optB88-vdW predicts that Sc2Cu2S2TeSe (space group Cm) (remark: doubtful: it includes the strain energy of another functional's geometry) has a ΔH_mix relative to ScCuSSe (C2/m) and ScCuSTe (C2/m) of 11.40 meV per atom.
mBEEF gives CdHf3N4 (space group Pm-3m) an enthalpy of formation of -1.2 eV per atom.
Stillinger-Weber (force field) gives Cd4ZnS3Te2 (space group R3m) (remark: without LO-TO splitting) an ω_max(Γ) of 433 cm^-1.
DFT-PBEsol predicts that Fe8SbAs2P (space group Imm2) has a density of states within about 0.4 eV of the Fermi energy of 0.962 states/eV per atom, a degree of spin polarisation around EF of -49.35 %, an ω_max(Γ) of the simulation cell of 388.5 cm^-1, a maximum atom-resolved spin moment of 2.436 μB and a ΔH_mix relative to Fe4SbAs (Imma) and Fe4AsP (Imma) of 35.26 meV per atom.
DFT-r2SCAN gives LuZr4 (space group I4/m) (remark: doubtful) a phonon resistivity ρph perpendicular to c at T = 300 K of 76.24 μΩ·cm, a phonon contribution to the c-axis resistivity at 300 K of 78.53 μΩ·cm, a λ of 1.364 and a conduction-electron mean free path at 300 K of 1.426 nm.
PET-OMat-S (machine-learned potential) predicts that BaTi2P2 (space group I4/mmm) has a lowest zone-centre optic mode frequency (negative when imaginary) of 91.00 cm^-1.
DFT-PBEsol predicts that Si4CGe3 (space group Amm2) (at 9 GPa) has a density of states within about 0.2 eV of the Fermi energy of 0.095 states/eV per atom.
DFT-HSE06 predicts that BaIrSiO6 (space group P312) (remark: without LO-TO splitting) has an ω_max(Γ) of 780 cm^-1.
optB86b-vdW gives Zr2InC MAX phase a density of states within about 0.2 eV of the Fermi energy of 0.291 states/eV per atom.
r²SCAN+D3(BJ) gives hexagonal Sb2Te ((10-10) plane strained biaxially by +0.75%) a lowest zone-centre optic mode frequency (negative when imaginary) of 22.86 cm^-1.
DFT-r2SCAN predicts that Cu2HgGeSe2Te2 (space group Fmm2) ((010) plane strained biaxially by +1.6%) has a lowest zone-centre optic mode frequency (negative when imaginary) of 25.47 cm^-1.
r²SCAN+rVV10 gives LaNiCuGa (space group R3m) an enthalpy of formation of -0.4 eV per atom.
PBEsol+DMFT predicts that NbRu2 (space group Fd-3m) has a maximum long-time d-shell magnetic moment in the paramagnetic phase of 0.138 μB, a largest instantaneous d-electron local moment of 1.752 μB and a quasiparticle mass enhancement of 1.192.
DFT-HSE06 predicts that CdZn4SeTe4 (space group R3m) ((10-10) plane strained biaxially by -2.4%) (remark: without LO-TO splitting) has an ω_max(Γ) of 229 cm^-1.
DFT (LDA) predicts that Al2B4As3Sb3 (space group P3m1) has an atomic volume of 19 Å3/atom.
DFT-PBEsol gives Ca2AsI (space group R-3m) (constrained to the Ca2PI lattice) a mean nearest-neighbour distance of 2.960 Å and an average As-site bond length (6 nearest neighbors) of 2.847 Å.
r²SCAN+D3(BJ) predicts that Ga4Al4TeSe7 (space group P3m1) (-1% uniaxial strain along [11-20]) has a calculated minimum vertical band gap of 1.450 eV.
DFT-PBEsol gives CdZn4SSe4 (space group I-4m2) a CBM effective mass of 0.10 m_0.
SOGGA gives Sn2Ge5C (space group Cmm2) ((100) plane strained biaxially by -0.8%) an atomic volume of 22 Å3/atom.
DFT-r2SCAN gives MoAs2 (space group C2/m) (+4.5% [001] uniaxial strain, lateral dimensions fixed) a mean nearest-neighbour distance of 2.559 Å, a shortest Mo–X distance (X in the first shell) of 2.601 Å and a distance from molybdenum to the furthest atom in its first coordination sphere of 3.326 Å.
r²SCAN+rVV10 predicts that V4MoC4 (space group I4/m) has a density of states within about 0.2 eV of the Fermi energy of 0.472 states/eV per atom.
DFT-r2SCAN predicts that AlB2-type TaB2 (space group P6/mmm) (-1% uniaxial strain along [11-20]) has a mean ε_trans of 0.242 %.
DFT-r2SCAN gives Al3C (space group R-3m) an enthalpy of formation of 0.0 eV per atom.
r²SCAN+rVV10 predicts that ThCr2Si2-type SrCo2Si2 ((001) plane strained biaxially by +0.5%) has a density of states within about 0.2 eV of the Fermi energy of 0.365 states/eV per atom, an E_strain of 0.577 meV per atom and an average in-plane normal stress (+ tensile, − compressive) of 1.110 GPa.
HISS gives Ta3Tl (space group P4/mmm) (at 1.5 GPa) (remark: without LO-TO splitting) an ω_max(Γ) of 194 cm^-1.
Stillinger-Weber (force field) gives Hg5STe4 (space group R3m) a Hill shear modulus of 15.48 GPa, a Hill-averaged Young's modulus of 41.79 GPa, an elastic stiffness coefficient c11 of 69.23 GPa, an elastic stiffness coefficient c12 of 36.70 GPa, an elastic stiffness coefficient c13 of 33.42 GPa and an elastic stiffness coefficient c33 of 71.71 GPa.
PET-OMAD-S (machine-learned potential) predicts that half-Heusler LiCaP has a Hill shear modulus of 15.23 GPa, a Hill-averaged Young's modulus of 41.04 GPa, an elastic stiffness coefficient c11 of 81.70 GPa, an elastic stiffness coefficient c12 of 26.52 GPa, an elastic stiffness coefficient c44 of 10.00 GPa and a Poisson's ratio (Hill) of 0.348.
vdW-DF-cx predicts that MgLaZn2Ge2 (space group P-3m1) (remark: doubtful: it includes the strain energy of another functional's geometry) has an enthalpy of formation of -0.4 eV per atom.
DFT-PBEsol predicts that Ba2ZrMnO6 (space group Fm-3m) (remark: not the ground state) has an atomic volume of 13 Å3/atom.
r²SCAN+D4 predicts that La2SeSCl2 (space group Pmn21) has an enthalpy of formation of -2.6 eV per atom.
PET-OMat-S (machine-learned potential) predicts that InBiO2 (space group P63/mmc) ((11-20) plane strained biaxially by -2.4%) (remark: without LO-TO splitting) has an ω_max(Γ) of 549 cm^-1.
DFT-r2SCAN gives RhIn2 (space group P4/mmm) an enthalpy of formation of -0.4 eV per atom.